crystal & case & theory & remark & result \\
\hline
an O vacancy in amorphous In2O3 & Fermi level at the conduction band minimum, against ½O2 & HSE06 & a learned potential made the glass; not checked against measurements & sample-to-sample standard deviation of the lowest-energy-site formation energy, charge state +2 0.17 eV; sample-to-sample standard deviation of the lowest-energy-site formation energy, charge state 0 0.18 eV \\
interstitial H in amorphous Ga-Zn oxide (Ga:Zn = 1:5) & Fermi level at the conduction band minimum, against ½H2 & HISS & a learned potential made the glass; not checked against measurements & sample-to-sample standard deviation of the lowest-energy-site formation energy, charge state +1 0.16 eV; s.d. across samples of the lowest-energy-site defect formation energy (charge state -1, hydride-only data for charge state -1) 0.34 eV \\
O-vacancy defect in an a-In-Ga-O film composition of In:Ga = 1:1 (atomic) & Fermi level at the conduction band minimum, against ½O2 & HISS & a learned potential made the glass; not checked against measurements & sample-to-sample standard deviation of the lowest-energy-site formation energy, charge state +2 0.36 eV; sample-to-sample standard deviation of the lowest-energy-site formation energy, charge state 0 0.27 eV \\
V_O in low-density a-InGaZnO4 (5.24 g/cm³) & Fermi level at the conduction band minimum, against ½O2 & HSE06 & a learned potential made the glass; not checked against measurements & sample-to-sample standard deviation of the lowest-energy-site formation energy, charge state +2 0.32 eV; sample-to-sample standard deviation of the lowest-energy-site formation energy, charge state 0 0.21 eV \\
V_O in amorphous In-Ga-Zn-O (In:Ga:Zn = 2:1:3 at. ratio) & Fermi level at the conduction band minimum, against ½O2 & DD-PBE0 & a learned potential made the glass; not checked against measurements & sample-to-sample standard deviation of the lowest-energy-site formation energy, charge state +2 0.38 eV; sample-to-sample standard deviation of the lowest-energy-site formation energy, charge state 0 0.14 eV \\
a-Ga2O3 with interstitial H & Fermi level at the conduction band minimum, against ½H2 & HISS & a learned potential made the glass; not checked against measurements & sample-to-sample standard deviation of the lowest-energy-site formation energy, charge state +1 0.21 eV; s.d. across samples of the lowest-energy-site defect formation energy (charge state -1, hydride-only data for charge state -1) 0.26 eV \\
interstitial H in amorphous In-Ga-Zn oxide (In:Ga:Zn = 2:3:1) & Fermi level at the conduction band minimum, against ½H2 & r2SCAN & a learned potential made the glass; not checked against measurements & sample-to-sample standard deviation of the lowest-energy-site formation energy, charge state +1 0.21 eV; s.d. across samples of the lowest-energy-site defect formation energy (charge state -1, hydride-only data for charge state -1) 0.12 eV \\
interstitial hydrogen in amorphous indium gallium zinc oxide (In:Ga:Zn = 5:1:6) & Fermi level at the conduction band minimum, against ½H2 & r2SCAN & a learned potential made the glass; not checked against measurements & sample-to-sample standard deviation of the lowest-energy-site formation energy, charge state +1 0.18 eV; s.d. across samples of the lowest-energy-site defect formation energy (charge state -1, hydride-only data for charge state -1) 0.18 eV \\
interstitial H in amorphous Ga-Zn oxide (Ga:Zn = 5:1) & Fermi level at the conduction band minimum, against ½H2 & HSE06 & a learned potential made the glass; not checked against measurements & sample-to-sample standard deviation of the lowest-energy-site formation energy, charge state +1 0.27 eV; s.d. across samples of the lowest-energy-site defect formation energy (charge state -1, hydride-only data for charge state -1) 0.16 eV \\
V_O in amorphous In-Ga-Zn-O (In:Ga:Zn = 4:1:1 at. ratio) & Fermi level at the conduction band minimum, against ½O2 & r2SCAN & a learned potential made the glass; not checked against measurements & sample-to-sample standard deviation of the lowest-energy-site formation energy, charge state +2 0.22 eV; sample-to-sample standard deviation of the lowest-energy-site formation energy, charge state 0 0.13 eV \\
interstitial hydrogen in amorphous indium gallium zinc oxide (In:Ga:Zn = 3:2:1) & Fermi level at the conduction band minimum, against ½H2 & HISS & a learned potential made the glass; not checked against measurements & sample-to-sample standard deviation of the lowest-energy-site formation energy, charge state +1 0.17 eV; s.d. across samples of the lowest-energy-site defect formation energy (charge state -1, hydride-only data for charge state -1) 0.19 eV \\
interstitial H in amorphous In-Ga-Zn oxide (In:Ga:Zn = 2:1:2) & Fermi level at the conduction band minimum, against ½H2 & HSE06 (relaxed in HSE06) & a learned potential made the glass; not checked against measurements & sample-to-sample standard deviation of the lowest-energy-site formation energy, charge state +1 0.14 eV; s.d. across samples of the lowest-energy-site defect formation energy (charge state -1, hydride-only data for charge state -1) 0.16 eV \\
interstitial H in amorphous In-Ga-Zn oxide (In:Ga:Zn = 1:2:1) & Fermi level at the conduction band minimum, against ½H2 & HISS & a learned potential made the glass; not checked against measurements & sample-to-sample standard deviation of the lowest-energy-site formation energy, charge state +1 0.16 eV; s.d. across samples of the lowest-energy-site defect formation energy (charge state -1, hydride-only data for charge state -1) 0.33 eV \\
an O vacancy in amorphous In-Ga oxide (In:Ga = 1:5) & Fermi level at the conduction band minimum, against ½O2 & HSE06 & a learned potential made the glass; not checked against measurements & sample-to-sample standard deviation of the lowest-energy-site formation energy, charge state +2 0.17 eV; sample-to-sample standard deviation of the lowest-energy-site formation energy, charge state 0 0.20 eV \\
interstitial H in amorphous In-Ga-Zn oxide (In:Ga:Zn = 1:4:1) & Fermi level at the conduction band minimum, against ½H2 & r2SCAN & a learned potential made the glass; not checked against measurements & sample-to-sample standard deviation of the lowest-energy-site formation energy, charge state +1 0.16 eV; s.d. across samples of the lowest-energy-site defect formation energy (charge state -1, hydride-only data for charge state -1) 0.26 eV \\
H interstitial in amorphous Ga-Zn-O (Ga:Zn = 1:1) & Fermi level at the conduction band minimum, against ½H2 & DD-PBE0 & a learned potential made the glass; not checked against measurements & sample-to-sample standard deviation of the lowest-energy-site formation energy, charge state +1 0.08 eV; s.d. across samples of the lowest-energy-site defect formation energy (charge state -1, hydride-only data for charge state -1) 0.32 eV \\
V_O in amorphous In-Ga-Zn-O (In:Ga:Zn = 5:1:3 at. ratio) & Fermi level at the conduction band minimum, against ½O2 & DD-PBE0 & a learned potential made the glass; not checked against measurements & sample-to-sample standard deviation of the lowest-energy-site formation energy, charge state +2 0.12 eV; sample-to-sample standard deviation of the lowest-energy-site formation energy, charge state 0 0.19 eV \\
H interstitial in amorphous In-Zn-O (In:Zn = 1:5) & Fermi level at the conduction band minimum, against ½H2 & HSE06 (relaxed in HSE06) & a learned potential made the glass; not checked against measurements & sample-to-sample standard deviation of the lowest-energy-site formation energy, charge state +1 0.11 eV; s.d. across samples of the lowest-energy-site defect formation energy (charge state -1, hydride-only data for charge state -1) 0.32 eV \\
V_O in amorphous In-Ga-Zn-O (In:Ga:Zn = 2:1:1 at. ratio) & Fermi level at the conduction band minimum, against ½O2 & HSE06 (relaxed in HSE06) & a learned potential made the glass; not checked against measurements & sample-to-sample standard deviation of the lowest-energy-site formation energy, charge state +2 0.13 eV; sample-to-sample standard deviation of the lowest-energy-site formation energy, charge state 0 0.26 eV \\
O-vacancy defect in an a-Ga-Zn-O film composition of Ga:Zn = 2:1 (atomic) & Fermi level at the conduction band minimum, against ½O2 & HSE06 (relaxed in HSE06) & a learned potential made the glass; not checked against measurements & sample-to-sample standard deviation of the lowest-energy-site formation energy, charge state +2 0.30 eV; sample-to-sample standard deviation of the lowest-energy-site formation energy, charge state 0 0.16 eV \\